DFT results

HfGeO₄ (Cmmm), (100) surface plane, 13.1 Å thick film by PBE → surface formation energy 0.82 J/m^2